DFT results

crystal & system & method & remark & result \\
\hline
HfAl$_{2}$O$_{5}$ in the amorphous state & reaction Hf-O + H2 → Hf-H + H-O of one molecule with one Hf-O bond, in the product structure for one 1.93 Å bond of the attacked HfO7 unit, selected for low transition-state energy, the leaving O bridging 2 Hf at an angle of 150° & r²SCAN+rVV10 & a learned potential made the glass; the attacked bond doesn't fully break & Hf···O separation of the attacked centre and the leaving atom 2.11 Å; d(Hf–H) between the attacked atom and the attacking atom from the molecule 1.84 Å; H(attacking)–H(transferred) distance 2.95 Å; O···H distance (leaving atom to transferred atom) 0.99 Å \\
Hf$_{2}$Si$_{2}$O$_{5}$N$_{2}$ in the amorphous state & reaction Hf-O + HCl → Hf-Cl + H-O of one molecule with one Hf-O bond, product structure for one 1.97 Å bond taken as typical, between an attacked Hf with 4 O and 2 N nearest neighbours and a leaving O with 2 Hf at 132° to the bond & r²SCAN+rVV10 & a learned potential made the glass; other bonds change too; the molecule falls apart with no barrier; the attacked bond doesn't fully break & Hf···O separation of the attacked centre and the leaving atom 2.17 Å; distance of the molecule's chlorine atom from the attacked hafnium atom 2.74 Å; distance between the Cl of the molecule and the transferred H 3.17 Å; O···H distance (leaving atom to transferred atom) 1.00 Å \\